DFT results

Task: estimate the HISS result for orthorhombic ordered PbGe0.5Si0.5 in No. 24.
Answer: density of states within about 0.4 eV of the Fermi level 0.103 states/eV per atom